| Crystal | Space group | Method | Theoretical bandgap energy [eV] |
|---|---|---|---|
| V2Mo | I4/mmm | hybrid DFT (HSE06) | 0.00 |